[r²SCAN+rVV10] BAs(110) on Ag₂BaGeS₄(001), coincidence cell 2: work of separation per unit area = 0.743 J/m^2, closest atomic contact across the interface = 1.90 Å, interface dipole = 1.05 eV
[r²SCAN+rVV10] P-3m1 La2O3(0001) on P-3m1 CaZn2P2(0001): work of separation per unit area = 1.57 J/m^2, closest atomic contact across the interface = 2.04 Å, interface dipole = -1.75 eV
[r²SCAN+rVV10] P63mc CuI(11-20) on Ia-3 Lu2O3(100): work of separation per unit area = 1.01 J/m^2, closest atomic contact across the interface = 1.85 Å, interface dipole = 1.33 eV
[r²SCAN+rVV10] P63/mmc Mg(0001) on P-6m2 MoP(10-11), fit 2: work of separation per unit area = 2.45 J/m^2, closest atomic contact across the interface = 2.51 Å, work function difference (Mg minus MoP) = -0.590 eV